Computed values

A (110) thin film of PtGa (about 10 Å thick) was studied in DFT (LDA), where its work function Φ equals 5.0 eV. Within PBE+D3(BJ), a freestanding sheet of ScSbSe2Te (R3m) (3 layers) (remark: doubtful) is found to have a work function Φ of 6.1 eV. Within DFT-PBE, the (100) surface of NbP (I41md) (8.4 Å film) is found to have a work function Φ of 4.6 eV. Within DFT-PBE, the AuCuSn2 (010) surface (Imm2) (5.2 Å film) is found to have a work function Φ of 4.4 eV. the Ba2CuO3 (001) surface (Immm) (6.5 Å film) was studied in PBEsol+U, where its work function Φ equals 1.7 eV. the rutile-type RhO2 (001) surface (4.7 Å film) was studied in DFT-PBEsol, where its work function Φ equals 5.4 eV. the Pd3Ni (001) surface (C2/c) (6.6 Å film) was studied in vdW-DF-cx, where its work function Φ equals 5.2 eV. the Cu (110) surface (18.9 Å film) was studied in PBE+D3(BJ), where its work function Φ equals 4.3 eV. Experimentally, it has a work function of 4.5 eV (single crystal, (110) face, angle-resolved photoemission).